{"formula": "Ti3AlN", "sg": "Pm-3m", "case": "(111) surface, ending in half a plane of N over Ti3Al", "xc": "r2SCAN", "work function φ [eV]": 4.65}
{"formula": "(0 1 0) ScGe2 surface", "sg": "#63", "case": "terminated by a half-occupied layer of Ge, with Sc beneath", "xc": "r2SCAN", "work function φ [eV]": 4.89}
{"formula": "(1 1 2) Ba2Cu3AuSb4 surface", "sg": "#115", "case": "CuSb-terminated, with Ba2CuAuSb2 beneath", "xc": "r2SCAN", "work function φ [eV]": 3.88}
{"formula": "(1 0 0) Ca2NiRhSn4 surface", "sg": "#38", "case": "terminated by a half-occupied layer of Sn, with CaNi beneath", "xc": "r2SCAN", "work function φ [eV]": 3.84}
{"formula": "(2 0 -1) NaTi5Se8 surface", "sg": "#12", "case": "terminated by a half-occupied layer of Na, with Se beneath", "xc": "r2SCAN", "work function φ [eV]": 3.78}
{"formula": "Co3ZnGa2", "sg": "P4/mmm", "case": "(110) surface, ending in Co3ZnGa2 over Co3ZnGa2", "xc": "r2SCAN", "work function φ [eV]": 4.53}
{"formula": "(10-10) SrAg5 surface", "sg": "#191", "case": "terminated by a half-occupied layer of Ag, with 2 Ag beneath", "xc": "r2SCAN", "work function φ [eV]": 4.17}
{"formula": "Sc7P3", "sg": "P63mc", "case": "(10-11) surface, ending in Sc over 2 P", "xc": "r2SCAN", "work function φ [eV]": 3.22}
{"formula": "Zr6FeSb2", "sg": "P-62m", "case": "(11-20) surface, ending in 2 Zr over FeSb2", "xc": "r2SCAN", "work function φ [eV]": 3.46}
{"formula": "Zr3O", "sg": "R32", "case": "(10-10) surface, ending in Zr3O over Zr3O", "xc": "r2SCAN", "work function φ [eV]": 3.10}
{"formula": "Pt4AlSi3", "sg": "Pm", "case": "(001) surface, ending in Al over Pt", "xc": "r2SCAN", "work function φ [eV]": 4.03}
{"formula": "(0 0 1) HoFe2Ge2 surface", "sg": "#139", "case": "terminated by a half-occupied layer of Ho, with Ge beneath", "xc": "r2SCAN", "work function φ [eV]": 3.12}
{"formula": "Yb8Si11", "sg": "Imm2", "case": "(011) surface, ending in YbSi over Si", "xc": "r2SCAN", "work function φ [eV]": 3.55}
{"formula": "(1 0 1) Zr3Al2 surface", "sg": "#136", "case": "Al-terminated, with Zr beneath", "xc": "r2SCAN", "work function φ [eV]": 4.30}
{"formula": "(0001) ScHf4N5 surface", "sg": "#166", "case": "N-terminated, with Hf, N, Hf, N and Hf beneath", "xc": "r2SCAN", "work function φ [eV]": 6.23}
{"formula": "BaCuS3", "sg": "P21", "case": "(010) surface, ending in S over S and BaCuS", "xc": "r2SCAN+rVV10", "work function φ [eV]": 5.51}
{"formula": "(1 0 1) ScRuGa surface", "sg": "#74", "case": "Ga-terminated, with Sc beneath", "xc": "r2SCAN", "work function φ [eV]": 4.17}
{"formula": "(1 0 1) Mn3GeC surface", "sg": "#140", "case": "C-terminated, with Mn beneath", "xc": "r2SCAN", "work function φ [eV]": 4.66}
{"formula": "Ni2TiIn", "sg": "Fm-3m", "case": "(110) surface, ending in Ni2TiIn over Ni2TiIn", "xc": "r2SCAN", "work function φ [eV]": 4.40}
{"formula": "(0 0 1) SmSbTe surface", "sg": "#129", "case": "Te-terminated, with Sm beneath", "xc": "r2SCAN+rVV10", "work function φ [eV]": 5.60}
{"formula": "Sc2CrB6", "sg": "Pbam", "case": "(110) surface, ending in ScB over B", "xc": "r2SCAN", "work function φ [eV]": 4.08}
{"formula": "Heusler Pd2MnAl", "sg": "Fm-3m", "case": "(100) surface, ending in MnAl over 2 Pd", "xc": "r2SCAN", "work function φ [eV]": 3.83}
{"formula": "(0001) YZnAl surface", "sg": "#194", "case": "ZnAl-terminated, with Y beneath", "xc": "r2SCAN", "work function φ [eV]": 4.30}
{"formula": "(1 0 0) ordered SrPt2Ga1.5Al0.5 surface", "sg": "#115", "case": "SrPt2GaAl-terminated, with SrPt2Ga2 beneath", "xc": "r2SCAN", "work function φ [eV]": 3.68}
{"formula": "(0 0 1) SrRhIrGa2 surface", "sg": "#119", "case": "Ga-terminated, with RhIr beneath", "xc": "r2SCAN", "work function φ [eV]": 4.43}
{"formula": "(1 0 0) AuCu3-type ScGa3 surface", "case": "terminated by 2 Ga, with ScGa beneath", "xc": "r2SCAN", "work function φ [eV]": 4.41}
{"formula": "(0 0 1) La2Ni3 surface", "sg": "#64", "case": "Ni-terminated, with La beneath", "xc": "r2SCAN", "work function φ [eV]": 2.96}
{"formula": "(1 1 0) Ba4CaB3N6 surface", "sg": "#229", "case": "terminated by 2 N, with Ba2B2 beneath", "xc": "r2SCAN", "work function φ [eV]": 1.99}
{"formula": "SrIr2As2", "sg": "I4/mmm", "case": "(001) surface, ending in As over 2 Ir", "xc": "r2SCAN", "work function φ [eV]": 4.42}
{"formula": "(11-21) CrRhAs surface", "sg": "#189", "case": "RhAs-terminated, with Cr beneath", "xc": "r2SCAN", "work function φ [eV]": 4.60}
{"formula": "Ba3Cu2As4", "sg": "C2/m", "case": "(100) surface, ending in Ba over As", "xc": "r2SCAN+rVV10", "work function φ [eV]": 2.56}
{"formula": "(0 0 1) Ho3Ag4Sn4 surface", "sg": "#71", "case": "Ho-terminated, with 2 Ag beneath", "xc": "r2SCAN", "work function φ [eV]": 3.39}